DFT results

Si(111):H (1 H per top Si), etch step (*Si)3SiCl + H2O(g) → (*Si)2SiCl(OH) + *SiH (H2O breaking the Si-Si back bond), in-plane cell area of 1.15 nm²
functional: transition-state theory on HSE06-D3(BJ)//r²SCAN+rVV10 with a ωB97M-V cluster correction
remark: r2SCAN+rVV10 missed its lab check on barriers
log10 of the rate of crossing the barrier in s⁻¹ (from the gas at 1 Torr, per free site, 25 °C): -30.3
log10 of the rate of crossing the barrier in s⁻¹ (from the gas at 1 Torr, per free site, 250 °C): -16.4
log10 of the rate of crossing the barrier in s⁻¹ (from the gas at 1 Torr, per free site, 600 °C): -8.7
log10 of the rate constant of crossing the barrier in s⁻¹ (from the adsorbed state, 25 °C): -24.1

(2×1) Si<sub>0.5</sub>Ge<sub>0.5</sub>(100) with one hydrogen atom chemisorbed on each atom of the surface dimers, etch step (*Ge)(*GeH)(*Si)Si(OH) + H2O(g) → (*Ge)(*GeH)Si(OH)2 + *SiH (H2O breaking the Si-Si back bond), Si site with initial bond lengths Si–O 1.66 Å, Si–Si 2.36 Å, Si–Ge 2.40 and 2.47 Å, cleavage of the 2.36 Å bond, 1.22 nm² surface cell
functional: transition-state theory on RPBE//r²SCAN+rVV10
remark: r2SCAN+rVV10 missed its lab check on barriers; one random arrangement of the alloy
log10 of the rate of crossing the barrier in s⁻¹ (from the gas at 1 Torr, per free site, 25 °C): -24.0
log10 of the rate of crossing the barrier in s⁻¹ (from the gas at 1 Torr, per free site, 250 °C): -12.9
log10 of the rate of crossing the barrier in s⁻¹ (from the gas at 1 Torr, per free site, 600 °C): -6.8

H/Ge(001)-(2×1), H-covered everywhere but the reaction site, reaction Si4H10(g) → Si2H5* + Si2H5* (dissociative adsorption) at the two atoms of one dimer (bare Ge and bare Ge), surface supercell of 2.56 nm²
functional: transition-state theory on r²SCAN+rVV10
remark: this method missed its lab check on barriers
log10 of the rate of crossing the barrier in s⁻¹ (from the gas at 1 Torr, per free site, 300 °C): 1.7
log10 of the rate of crossing the barrier in s⁻¹ (from the gas at 1 Torr, per free site, 400 °C): 1.4
log10 of the rate of crossing the barrier in s⁻¹ (from the gas at 1 Torr, per free site, 500 °C): 1.3
log10 of the rate constant of crossing the barrier in s⁻¹ (from the adsorbed state, 300 °C): 8.8
log10 of the rate constant of crossing the barrier in s⁻¹ (from the adsorbed state, 400 °C): 9.3
log10 of the rate constant of crossing the barrier in s⁻¹ (from the adsorbed state, 500 °C): 9.7

silanol-terminated SiO<sub>2</sub>(101) in the α-cristobalite structure, α<sub>OH</sub> = 4.9 OH/nm² (single silanols only), reaction O-AlCl2* + H → O-AlCl* + HCl (ligand's removal by a hydrogen atom; following O-H* + AlCl3 → O-AlCl2* + HCl; the grafted Al is bonded to one O and one OH of the surface), surface supercell of 1.63 nm²
functional: transition-state theory on r²SCAN+rVV10
remark: not checked against measurements
log10 of the rate of crossing the barrier in s⁻¹ (from the gas at 1 Torr, per free site, 100 °C): -7.5
log10 of the rate of crossing the barrier in s⁻¹ (from the gas at 1 Torr, per free site, 200 °C): -4.8
log10 of the rate of crossing the barrier in s⁻¹ (from the gas at 1 Torr, per free site, 300 °C): -3.0
log10 of the rate of crossing the barrier in s⁻¹ (from the gas at 1 Torr, per free site, 400 °C): -1.8

F/NH-terminated β-Si<sub>3</sub>N<sub>4</sub>(0001) (6.0 F/nm², 6.0 NH/nm²), ligand transfer F* + HCl → Cl* + HF, which hands Cl to a top Si atom (originally bonded to 3 N and 1 F), cell area 1.50 nm²
functional: transition-state theory on RPBE//r²SCAN+rVV10
remark: r2SCAN+rVV10 missed its lab check on barriers
log10 of the rate of crossing the barrier in s⁻¹ (from the gas at 1 Torr, per free site, 150 °C): -24.9
log10 of the rate of crossing the barrier in s⁻¹ (from the gas at 1 Torr, per free site, 250 °C): -19.7
log10 of the rate of crossing the barrier in s⁻¹ (from the gas at 1 Torr, per free site, 350 °C): -16.1

chlorinated m-HfO<sub>2</sub>(-111) with 9.2 Cl/nm², ligand transfer Cl* + Hacac → acac* + HCl, which hands acac to a top Hf atom (originally bonded to 4 O and 3 Cl), cell area 1.31 nm²
functional: transition-state theory on ωB97M-V//r²SCAN+rVV10
remark: r2SCAN+rVV10 missed its lab check on barriers; a higher saddle may lie on the way; a lower path may exist; includes the strain of a crowded layer
log10 of the rate of crossing the barrier in s⁻¹ (from the gas at 1 Torr, per free site, 150 °C): -9.5
log10 of the rate of crossing the barrier in s⁻¹ (from the gas at 1 Torr, per free site, 250 °C): -7.7
log10 of the rate of crossing the barrier in s⁻¹ (from the gas at 1 Torr, per free site, 350 °C): -6.4
log10 of the rate constant of crossing the barrier in s⁻¹ (from the adsorbed state, 150 °C): -4.0
log10 of the rate constant of crossing the barrier in s⁻¹ (from the adsorbed state, 250 °C): -0.9
log10 of the rate constant of crossing the barrier in s⁻¹ (from the adsorbed state, 350 °C): 1.2